{"compound": "MgZn₂TeO₆", "space_group": "C2/c", "method": "r²SCAN", "modulus of rigidity (G) [GPa]": 58.2, "modulus of elasticity [GPa]": 154, "lateral contraction ratio ν": 0.32, "mass per unit volume [g/cm³]": 5.52, "modulus of hydrostatic compression [GPa]": 147, "AU": 0.87}
{"compound": "Ta5VPt2", "space_group": "P-4m2", "method": "r²SCAN", "modulus of rigidity (G) [GPa]": 115, "modulus of elasticity [GPa]": 296, "lateral contraction ratio ν": 0.29, "mass per unit volume [g/cm³]": 16.7, "modulus of hydrostatic compression [GPa]": 234, "AU": 0.53}
{"compound": "Ti₃O₃N₂", "space_group": "Cm", "method": "r²SCAN", "modulus of rigidity (G) [GPa]": 93.4, "modulus of elasticity [GPa]": 243, "lateral contraction ratio ν": 0.30, "mass per unit volume [g/cm³]": 4.00, "modulus of hydrostatic compression [GPa]": 203, "AU": 0.55}
{"compound": "CuAuO₂", "space_group": "C2/m", "method": "r²SCAN", "modulus of rigidity (G) [GPa]": 32.7, "modulus of elasticity [GPa]": 85.9, "lateral contraction ratio ν": 0.31, "mass per unit volume [g/cm³]": 9.57, "modulus of hydrostatic compression [GPa]": 52.6, "AU": 6.3}
{"compound": "InGa₂Bi₂", "space_group": "P4/mbm", "method": "r2SCAN+rVV10", "modulus of rigidity (G) [GPa]": 13.3, "modulus of elasticity [GPa]": 36.5, "lateral contraction ratio ν": 0.37, "mass per unit volume [g/cm³]": 8.74, "modulus of hydrostatic compression [GPa]": 46.2, "AU": 1.0}
{"compound": "ZrPdIn₂", "space_group": "P4/mmm", "method": "r²SCAN", "modulus of rigidity (G) [GPa]": 48.8, "modulus of elasticity [GPa]": 128, "lateral contraction ratio ν": 0.31, "mass per unit volume [g/cm³]": 9.03, "modulus of hydrostatic compression [GPa]": 115, "AU": 1.0}
{"compound": "VPtAl2", "space_group": "P4/mmm", "method": "r²SCAN", "modulus of rigidity (G) [GPa]": 80.1, "modulus of elasticity [GPa]": 206, "lateral contraction ratio ν": 0.29, "mass per unit volume [g/cm³]": 8.61, "modulus of hydrostatic compression [GPa]": 158, "AU": 1.9}
{"compound": "Ti3VC2As2", "space_group": "P3m1", "method": "r²SCAN", "modulus of rigidity (G) [GPa]": 86.8, "modulus of elasticity [GPa]": 226, "lateral contraction ratio ν": 0.30, "mass per unit volume [g/cm³]": 5.95, "modulus of hydrostatic compression [GPa]": 189, "AU": 2.0}
{"compound": "LiZnPSe₄", "space_group": "I4̄", "method": "r2SCAN+rVV10", "modulus of rigidity (G) [GPa]": 13.8, "modulus of elasticity [GPa]": 35.8, "lateral contraction ratio ν": 0.30, "mass per unit volume [g/cm³]": 4.09, "modulus of hydrostatic compression [GPa]": 29.6, "AU": 1.4}
{"compound": "Ca₂Pd₂In", "space_group": "C2/c", "method": "r²SCAN", "modulus of rigidity (G) [GPa]": 26.1, "modulus of elasticity [GPa]": 68.9, "lateral contraction ratio ν": 0.32, "mass per unit volume [g/cm³]": 5.90, "modulus of hydrostatic compression [GPa]": 63.3, "AU": 0.27}
{"compound": "La₂PdAuZn₄", "space_group": "Amm2", "method": "r²SCAN", "modulus of rigidity (G) [GPa]": 25.5, "modulus of elasticity [GPa]": 69.3, "lateral contraction ratio ν": 0.36, "mass per unit volume [g/cm³]": 8.67, "modulus of hydrostatic compression [GPa]": 79.0, "AU": 1.5}
{"compound": "YZnAl", "space_group": "P6̄m2", "method": "r²SCAN", "modulus of rigidity (G) [GPa]": 60.2, "modulus of elasticity [GPa]": 143, "lateral contraction ratio ν": 0.19, "mass per unit volume [g/cm³]": 4.88, "modulus of hydrostatic compression [GPa]": 74.3, "AU": 0.60}